DFT results

According to TASK, Cs3TlK4S4 (Pm) (remark: doubtful) has a hole mass (harmonic mean over directions) of 6.387 m_e.
At the HISS level, a sheet of CuSO4 (P21/m) (1 layer) (remark: not the ground state; doubtful) shows a hole mass (harmonic mean over directions) of 2.285 m_e.
According to optPBE-vdW, Cd3ZnSTe3 (R3m) (remark: doubtful: the gap is so narrow that the bands may be inverted) has a hole mass (harmonic mean over directions) of 0.126 m_e.
At the rVV10 level, CoI3 (C2/m) shows a hole mass (harmonic mean over directions) of 1.414 m_e.
At the AM05 level, Hg4Mg8Te7SSe4 (P3m1) shows a hole mass (harmonic mean over directions) of 0.211 m_e.
According to DFT (r2SCAN), Cs4AsP5 (Cm) has a hole mass (harmonic mean over directions) of 0.811 m_e.
According to DFT (r2SCAN), InAlGaN3 (Pmn21) has a hole mass (harmonic mean over directions) of 0.645 m_e and an energy of mixing from InGa2N3 and InAl2N3 in the Pmn21 structure of -8.876 meV/atom.
At the r2SCAN+D3(BJ) level, a two-dimensional crystal of AsSeCl (C2/m) (1 ML) shows a hole mass (harmonic mean over directions) of 0.771 m_e.